HSE06 gives the Be_{C}–Sn_{C} center in carbon (Fd-3m) (charge +1, spin 1/2, about Cs symmetry, nucleus: C with 4 C at 1.52 to 1.55 Å, 2.37 Å from the atom with the most spin, mean of 4 alike) a smallest-magnitude principal component of the carbon-13 HFC tensor of 5.65 MHz, an intermediate-magnitude principal value of the ¹³C hyperfine tensor of 5.77 MHz, a ¹³C hyperfine tensor eigenvalue with the largest absolute value of 14.9 MHz and a core-polarization contribution to the ¹³C isotropic hyperfine coupling constant of -3.09 MHz.